Computed values

## gaseous AlCl(OH), name: chloro(hydroxo)aluminium
r2SCAN-D4//ωB97X-D3(BJ) results
remark: not checked against measurements
vertical ionization energy: 8.60 eV
adiabatic ionization energy: 7.70 eV
vertical electron affinity: 1.26 eV
adiabatic electron affinity: 1.72 eV
anion vertical detachment energy: 2.28 eV

## gaseous TeCl(NHMe), name: chloro(methylamido)tellurium
ωB97M-V//ωB97X-D3(BJ) results
remark: not checked against measurements
vertical ionization energy: 8.47 eV
adiabatic ionization energy: 8.13 eV
vertical electron affinity: 0.14 eV
adiabatic electron affinity: 1.46 eV